Sc6Te3SeS2 (C2/m), (010) surface, 5.8 Å slab by HSE06 (remark: doubtful: it includes the strain energy of another functional's geometry) => specific surface energy 0.92 J m-2
TiCu3 (P63/mmc), (10-10) surface, 9.2 Å slab by PBEsol => specific surface energy 1.73 J m-2
V11Cr (Cmmm), (010) surface, 12.5 Å slab by LDA (remark: doubtful: it includes the strain energy of another functional's geometry) => specific surface energy 2.81 J m-2
ScTi3 (Cmcm), (001) surface, 4.7 Å slab by PBEsol => specific surface energy 1.68 J m-2